DFT results

crystal	symmetry	system	method	remark	result
AgTlGeF6	F-43m	B substituting for Ge, 1 in 4	DFT (PBEsol)	doubtful	total spin magnetic moment of the cell 0.315 Bohr magnetons; largest local spin magnetic moment μ_spin 0.072 Bohr magnetons
AlCoMn2	F-43m, No. 216	Li_{Al}, 1 in every 8 substituted	r2SCAN meta-GGA	-	total spin magnetic moment of the cell 62 Bohr magnetons; largest local spin magnetic moment μ_spin 3.599 Bohr magnetons
vanadium oxydifluoride	Pnn2, No. 34	Mn_{V}, 1 in every 8 substituted	OFR2	-	total spin magnetic moment of the cell 10 Bohr magnetons; largest local spin magnetic moment μ_spin 3.573 Bohr magnetons
HgK2Cs2As2	R-3m, No. 166	V_{As}^{×}, 28-atom simulation cell	MS-B86bl	doubtful: the moment doesn't fit the electron count, so bands are partly filled on this k-mesh	total spin magnetic moment of the cell 0.750 Bohr magnetons; largest local spin magnetic moment μ_spin 0.016 Bohr magnetons
La438	I4/mmm, No. 139	As_{Ni} (site 2 of 2), 1 in every 6 substituted	HSE06 hybrid DFT	-	total spin magnetic moment of the cell 5 Bohr magnetons; largest local spin magnetic moment μ_spin 1.528 Bohr magnetons
wurtzite zinc telluride	P63mc, No. 186	Sc_{Zn}, 1 in every 18 substituted	HSE06 hybrid DFT	doubtful	total spin magnetic moment of the cell 1 Bohr magnetons
InIrMg2O6	R3, No. 146	Ir_{i}^{×}, 40-atom simulation cell	DFT-LDA	not the ground state	total spin magnetic moment of the cell 2.975 Bohr magnetons; largest local spin magnetic moment μ_spin 0.581 Bohr magnetons
2H-barium nickelate	P63/mmc, No. 194	Ge_{O}, 1 in every 18 substituted	r2SCAN meta-GGA	-	total spin magnetic moment of the cell 2 Bohr magnetons; largest local spin magnetic moment μ_spin 0.791 Bohr magnetons
PNO	P32, No. 145	C_{N}, 11.1% C doping	PBEsol+D3(BJ)	-	total spin magnetic moment of the cell 1 Bohr magnetons; largest local spin magnetic moment μ_spin 0.691 Bohr magnetons
copper metasilicate	Pmma, No. 51	Al_{Si}, 12.5% Al doping	rVV10	not the ground state	total spin magnetic moment of the cell 7 Bohr magnetons; largest local spin magnetic moment μ_spin 0.626 Bohr magnetons
niobium diarsenide	C2/m, No. 12	Fe_{As} (8-fold site), 1 in every 24 substituted	TM	-	total spin magnetic moment of the cell 1.001 Bohr magnetons; largest local spin magnetic moment μ_spin 2.413 Bohr magnetons
In2ScKBr6	R3, No. 146	Cd_{In} (site 2 of 2), 1 in every 6 substituted	AM05	doubtful: the moment doesn't fit the electron count, so bands are partly filled on this k-mesh	total spin magnetic moment of the cell 0.776 Bohr magnetons; largest local spin magnetic moment μ_spin 0.330 Bohr magnetons
β-silicon nitride	-	Sb_{Si}, 1 in every 12 substituted	r2SCAN meta-GGA	-	total spin magnetic moment of the cell 0.999 Bohr magnetons; largest local spin magnetic moment μ_spin 0.225 Bohr magnetons
RuAg2Br6	-	V_{Ag}^{×} in a sheet, 36-atom simulation cell	HSE12s	-	total spin magnetic moment of the cell 9 Bohr magnetons; largest local spin magnetic moment μ_spin 1.661 Bohr magnetons
Cu2MgSiSSe3	Cm, No. 8	Cl_{S}, 1 in every 4 substituted	MVS	-	total spin magnetic moment of the cell 1 Bohr magnetons; largest local spin magnetic moment μ_spin 0.268 Bohr magnetons
In6NP5	Pmm2	neutral N interstitial, 24-atom cell	r²SCAN+D3(BJ)	-	total spin magnetic moment of the cell 1 Bohr magnetons; largest local spin magnetic moment μ_spin 0.233 Bohr magnetons
M'-lutetium tantalate	P2/c, No. 13	Te_{Lu}, 1 in every 4 substituted	optPBE-vdW	-	total spin magnetic moment of the cell 0.999 Bohr magnetons; largest local spin magnetic moment μ_spin 0.313 Bohr magnetons
beta-cristobalite silica	I-42d, No. 122	Be_{Si}, 1 in every 16 substituted	DFT (PBEsol)	-	total spin magnetic moment of the cell 2 Bohr magnetons; largest local spin magnetic moment μ_spin 0.347 Bohr magnetons
ruthenium(III) iodide	P63/mcm, No. 193	Fe_{Ru}, 1 in every 6 substituted	HISS	-	total spin magnetic moment of the cell 6 Bohr magnetons; largest local spin magnetic moment μ_spin 3.975 Bohr magnetons
BaSr3S4	P4/mmm	neutral S vacancy (next to 6 Sr), 32-atom cell	DFT (PBEsol)	doubtful	total spin magnetic moment of the cell 0.370 Bohr magnetons; largest local spin magnetic moment μ_spin 0.010 Bohr magnetons
C-type scandium oxide	-	W_{Sc} (site 1 of 2), 1 in every 16 substituted	AM05	-	total spin magnetic moment of the cell 3 Bohr magnetons; largest local spin magnetic moment μ_spin 1.996 Bohr magnetons
Zr3La4O12	R-3, No. 148	V_{Zr}^{×} (site 1 of 2), 38-atom simulation cell	BLYP	-	total spin magnetic moment of the cell 4 Bohr magnetons; largest local spin magnetic moment μ_spin 0.582 Bohr magnetons
beta-K2SO4-type barium orthosilicate	-	Sc_{Ba} (20-fold site), 1 in every 8 substituted	DFT-LDA	-	total spin magnetic moment of the cell 1 Bohr magnetons; largest local spin magnetic moment μ_spin 0.296 Bohr magnetons
Ge2N2O	Cm	Li substituting for Ge, 1 in 12	r2SCAN meta-GGA	-	total spin magnetic moment of the cell 3 Bohr magnetons; largest local spin magnetic moment μ_spin 0.689 Bohr magnetons